Computed values

According to MEAM (force field), CoNiAl₂ in P4/mmm has a formation energy referenced to the Pm3̄m phases of NiAl and CoAl of 68.23 meV per atom.